Simulation summary

Q: What does revPBE give for NiAs-type CuSn?
A: The density of electronic states g(E) within roughly 0.2 eV on either side of the Fermi level is 0.311 states/eV per atom and the mean magnitude of the group velocity on the Fermi surface is 11.85 10⁵ m/s.

Task: estimate the GGA-PBEsol result for cubic RuCoSi [F-43m].
Answer: density of electronic states g(E) within roughly 0.2 eV on either side of the Fermi level 0.932 states/eV per atom, mean magnitude of the group velocity on the Fermi surface 2.340 10⁵ m/s, spin polarisation in the vicinity of the Fermi level -1.47 %, Hill-averaged shear modulus G$_H$ 42.67 GPa, Young's modulus E in the Hill approximation 120.3 GPa and C$_{11}$ 280.2 GPa

Task: estimate the r²SCAN result for hexagonal VMoN$_2$ [P-6m2].
Answer: density of electronic states g(E) within roughly 0.2 eV on either side of the Fermi level 0.533 states/eV per atom

Task: estimate the RPBE result for Pt2Si [I4/mmm] (at 1.5 GPa).
Answer: density of electronic states g(E) within roughly 0.2 eV on either side of the Fermi level 0.255 states/eV per atom and mean magnitude of the group velocity on the Fermi surface 10.41 10⁵ m/s